the reaction CH3NHC* → CH3NC* + H* on Mo(110) was studied in optB88-vdW//rev-vdW-DF2 (remark: not checked against measurements), where its reaction energy for separately adsorbed reactants and products equals -0.66 eV. the aqueous cleavage of the Si-O bond of Si(OH)2F-OSi(OH)3 (a cluster model of SiO2) by water (helped by NH4⁺) (1 M etchant, 3 more waters treated explicitly, associative channel) was studied in LC-ωPBE-D3(BJ)/SMD//B3LYP-D4 (remark: this method missed its lab check), where its effective activation Gibbs energy at 25 °C (maximum rise above the lowest preceding minimum, reactants included) equals 57.6 kJ mol⁻¹ and its log10 of the pseudo-first-order Eyring rate constant per bond in s⁻¹ at 25 °C and 1 mol/L etchant equals 2.7. Within ωB97M-V without VV10//ωB97X-D3(BJ), gaseous Nb(OMe) (name: methoxoniobium) is found to have a permanent dipole moment of 0.92 D. Within hybrid DFT (HSE06), wurtzite Al0.75Sc0.25N with Ca on 8.33% of the cation sites and Zr on 8.33% of the cation sites (stress-free, one quasi-random Al28Sc12Zr4Ca4N48 cell) is found to have a basal-plane static dielectric constant at fixed strain of 9.87 and a κ_33 (static, fixed strain) of 14.47. the gas-phase dissociation ZnEt⁺ → Zn⁺ + C2H5 was studied in ωB97M-V//ωB97X-D3(BJ) (remark: not checked against measurements), where its E_diss at 0 K equals 2.87 eV. Within optB88-vdW on rev-vdW-DF2 geometries, an ordered monolayer of the sulfonic acid C18H38O3S (R-SO3H → RSO3* + H*, R = octadecyl, H* on a surface anion) on bare monoclinic HfO2(001) (remark: this kind of calculation missed its lab check; at one density or more, includes a rearrangement of the surface) is found to have an energetically most favourable coverage on a per-molecule basis, of 2.53 and 3.79 of 3.79 molecules/nm². Within optB88-vdW//rev-vdW-DF2, the reaction CCHCHCHCCC* → CCHCHCHC* + C2* on Al/Ni-terminated NiAl(110) (remark: the same calculation in rev-vdW-DF2 missed its lab check) is found to have an energy barrier for the surface reaction from the adsorbed initial state of 1.04 eV. H2O adsorbed on α-quartz SiO2(0001) with 9.7 geminal silanols per nm² (coverage 0.70 per nm², intact) was studied in CCSD(T)-corrected RPA+rSE//r²SCAN+rVV10 (remark: this method missed its lab check), where its binding energy to the surface (negative if bound) equals -0.45 eV.